{"compound": "Zr4AgAu3", "space_group": "P4mm", "method": "r²SCAN", "D(E_F) with spin-orbit interaction [per eV per atom]": 0.52}
{"compound": "Ag2PbAuCl8", "space_group": "P2/m", "method": "r²SCAN+rVV10", "D(E_F) with spin-orbit interaction [per eV per atom]": 0.31}
{"compound": "Ca₃Pt₂P₄", "space_group": "C2/m", "method": "r²SCAN", "D(E_F) with spin-orbit interaction [per eV per atom]": 0.34, "SOC-corrected cohesive energy [eV/atom]": 4.50}
{"compound": "Sr₂Ir₄GaGe₃", "space_group": "P4̄m2", "method": "r²SCAN", "D(E_F) with spin-orbit interaction [per eV per atom]": 0.41}